Calculated properties

formula; space group; system; theory; result
LiBC4N4; P-43m, no. 215; -; the study of doping limits (r2SCAN, against HSE06's band edges); n-type doping limit below the conduction-band bottom 1.35 eV
Mn2Pd3CuIn2; R3m, no. 160; -; r2SCAN; "largest atomic moment 4.17 μB; magnetisation 0.81 T; size of the spin polarisation at Fermi level 6 %; lead of parallel spins over the best other order 16 meV per magnetic atom"
In3Ga5O12; Ia-3d, no. 230; -; r2SCAN; magnetic moment 0.00 μB per atom
NaYO2; R-3m, no. 166; (0001)-oriented surface; r2SCAN; surface energy 0.90 J/m²